isolated Mo adatom on Cu(100) with 25% Zn in the top layer / GGA-PBEsol (remark: not checked against measurements; the added element's arrangement is assumed) / hopping diffusion barrier in the easiest direction: 0.645 eV / barrier for exchange with a surface atom: 0.578 eV
isolated Sn adatom on the bare TiN(100) surface / rev-vdW-DF2 (remark: the same calculation in r2SCAN+rVV10 missed its lab check on barriers; the program warned about an electronic state) / hopping diffusion barrier in the easiest direction: 0.658 eV
fluorine adatom on tungsten (110) / RPBE (remark: the same calculation in r2SCAN+rVV10 missed its lab check on barriers) / hopping diffusion barrier in the easiest direction: 0.165 eV / hopping diffusion barrier in the second easiest direction: 0.165 eV
single W adatom on Ru(0001) with both in-plane lattice constants reduced by 3% / GGA-PBEsol (remark: not checked against measurements) / hopping diffusion barrier in the easiest direction: 0.619 eV
nickel adatom on iridium (111) / RPBE (remark: the same calculation in r2SCAN+rVV10 missed its lab check on barriers; functionals disagree on its spin) / hopping diffusion barrier in the easiest direction: 0.198 eV
isolated W adatom on a pseudomorphic Ti monolayer on Ta(110) / RPBE (remark: not checked against measurements; the added element's arrangement is assumed) / hopping diffusion barrier in the easiest direction: 0.443 eV / barrier for exchange with a surface atom: 0.794 eV
isolated O adatom on graphene / r2SCAN+rVV10 (remark: this method missed its lab check on barriers) / hopping diffusion barrier in the easiest direction: 0.826 eV
isolated Ru adatom on Mo(110) with 25% Ag in the top layer / RPBE (remark: not checked against measurements; the adatom is metastable, as it's lower once it enters or rearranges the surface; the added element's arrangement is assumed) / hopping diffusion barrier in the easiest direction: 1.687 eV / barrier for exchange with a surface atom: 1.115 eV
single Ge_ad on Si(111) with all top-layer Si atoms singly H-terminated / HSE06//r2SCAN+rVV10 (remark: the same calculation in r2SCAN+rVV10 missed its lab check on barriers; it has partly or wholly broken a bond of the surface) / hopping diffusion barrier in the easiest direction: 1.138 eV
carbon adatom on silver (111) / r2SCAN+rVV10 (remark: this method missed its lab check on barriers) / hopping diffusion barrier in the easiest direction: 0.164 eV
isolated Cu adatom on a pseudomorphic Ru monolayer on Rh(111) / r2SCAN+rVV10 (remark: not checked against measurements; the program warned about an electronic state; the slab's magnetism may be an artefact; the added element's arrangement is assumed) / hopping diffusion barrier in the easiest direction: 0.120 eV
isolated Co adatom on Co(0001) with 0.25 ML of Sn substituted into the surface layer / RPBE (remark: not checked against measurements; the added element's arrangement is assumed) / hopping diffusion barrier in the easiest direction: 0.604 eV / barrier for exchange with a surface atom: 1.167 eV
single Ag_ad on clean Al2O3(0001) (α phase) / GGA-PBEsol (remark: the same calculation in r2SCAN+rVV10 missed its lab check on barriers) / hopping diffusion barrier in the easiest direction: 0.177 eV
Au/Au(111), single adatom / RPBE (remark: the same calculation in r2SCAN+rVV10 missed its lab check on barriers) / hopping diffusion barrier in the easiest direction: 0.117 eV
a single N adatom on bare ZrN(100) / rev-vdW-DF2 (remark: the same calculation in r2SCAN+rVV10 missed its lab check on barriers; the program warned about an electronic state) / hopping diffusion barrier in the easiest direction: 0.460 eV
isolated F adatom on the bare GaN(10-10) surface / GGA-PBEsol (remark: the same calculation in r2SCAN+rVV10 missed its lab check on barriers) / hopping diffusion barrier in the easiest direction: 0.392 eV / hopping diffusion barrier in the second easiest direction: 2.175 eV